At the HSE level, the (10-10) facet of Bi2 Pd1 Sn3 Sr3 (P-62m, No. 189) (14.1 Å thick) (remark: doubtful: it includes the strain energy of another functional's geometry) shows a surface energy of 0.36 J/m².
According to r²SCAN, La1 Pd6 Zr1 (P4/mmm, No. 123) has a density of states within about 0.4 eV of the Fermi level of 0.183 states/eV per atom.
At the B3PW91 level, Ni incorporated on the Ti sublattice in cubic strontium titanium oxide (Pm-3m, No. 221) (Ni doping level: 7.14%) shows a computed widest gap near the Fermi level of 2.878 eV and a computed gap between filled and empty levels of 2.878 eV. When undoped SrTiO3 (perovskite, Pm-3m) is measured, the band gap is 3.25 eV (indirect).
At the HSE level, a sheet of In2Si2P3Br3 (remark: doubtful) shows an electron affinity of 3.82 eV.
At the WC level, I incorporated on the Te sublattice (site 2 of 3) in Cd3 Se1 Te2 (P-4m2, No. 115) (on 1 of 8 sublattice sites) (remark: doubtful: it includes the strain energy of another functional's geometry) shows a substitution energy of 0.55 eV.
At the r²SCAN level, I substituting for Se in MgCu2SnSe4 (P-42m) (12.5% I) shows a density of states within about 0.4 eV of the Fermi level of 0.182 states/eV per atom.
At the r²SCAN level, P incorporated on the S sublattice in a sheet of manganese disulphide (on 1 of 24 sublattice sites) shows a lattice constant a of 3.349 Å, a height between the outermost atoms of 2.722 Å, a mean distance from the doped site to its 3 nearest neighbours of 2.361 Å and a change in area per atom of -0.911 %.
At the GGA-PBEsol level, Nb4B2SnS (P-6m2) shows a bulk modulus of 181 GPa.